Mg$_{4}$SSe$_{3}$ (Cm, #8) was studied in LDA, where its energy of formation equals -1.24 eV per atom.